Computed values

According to r²SCAN, Si–Al–Y–O glass (21.1 at.% Si, 12.5 at.% Al, 2.1 at.% Y and 64.2 at.% O) (remark: a learned potential made the glass) has a static dielectric constant of 5.81.